Calculated properties

[LDA] NbW4S8Se2 (Cm), sheet, 2 layers: density of states within about 0.2 eV of the Fermi energy = 0.261 states/eV per atom
[N12] tetragonal P2ScTi2Zr (I4mm, No. 107), (1 0 0) slab, 7.3 Å thick film: density of states within about 0.2 eV of the Fermi energy = 1.098 states/eV per atom
[BEEF-vdW] monoclinic P6Sc5Zr (C2/m, No. 12), (0 1 0) slab, 11.1 Å thick film: density of states within about 0.2 eV of the Fermi energy = 0.251 states/eV per atom
[PBEsol] tetragonal AgAuHf (P4/nmm, No. 129), (1 0 0) slab, 6.9 Å thick film: density of states within about 0.2 eV of the Fermi energy = 0.692 states/eV per atom